ZnSe, Co at an interstitial site by HSE06 (remark: a lower state may be missing; this method missed its lab check on levels) → zero-phonon transition energy for electron capture by the q = +2 defect 1.93 eV, lattice reorganization energy λ (e⁻ capture, initial q = +2) 0.62 eV, luminescence band maximum for radiative capture of an electron by the defect with charge +2 1.31 eV, FWHM at 300 K of the luminescence from electron capture by a centre of charge +2 0.43 eV
anatase-type TiO2 doped with 1 Ti-site Ca and 2 O-site F per 8 formula units, lowest arrangement found, stress-free, space group P-42m by r2SCAN+rVV10 (remark: not checked against measurements) → smallest unit cell dimension 3.782 Å, intermediate lattice parameter 3.782 Å, length of the longest unit-cell vector 10.314 Å, volume per f.u. 36.89 Å^3, maximum ionic displacement relative to the ideal sites 0.74 Å
the gas-phase dissociative ionization e⁻ + WO2(NEtMe)2 → WO2(NEtMe)⁺ (rearranged) + NEtMe + 2 e⁻ by B2GP-PLYP-D3(BJ)//ωB97X-D3(BJ) (remark: not checked against measurements) → 0 K thermochemical threshold energy 11.77 eV
added Cu atom in a-SiCN:H (H content 39 at.%), charge -1, Fermi level at mid-gap, mean over cells' lowest sites by r2SCAN (remark: not checked against measurements; the glass is a bond-switching model) → formation energy in the Cu-rich limit (bulk Cu reference) 1.73 eV, insertion energy relative to an isolated Cu atom -2.16 eV